Crystal, Symmetry, System, Functional, Result
Ag8 As1, I4/mmm, -, hybrid DFT (HSE06), density of states within about 0.4 eV of the Fermi level 0.252 states/eV per atom
CaScTaIr2, -, "(100) film, about 9 Å thick", MS1, work function 3.4 eV
Pb7Se3Te4, P1, "neutral Te vacancy (site 3 of 4), 42-atom cell", hybrid DFT (HSE06), calculated widest gap near the Fermi level 0.794 eV; calculated gap between filled and empty levels 0.794 eV
As1 Ba1 Ge1 Pd2, I4/mmm, "(100)-oriented surface, film 8.8 angstroms in thickness", DFT (r2SCAN), surface energy 1.0 J/m2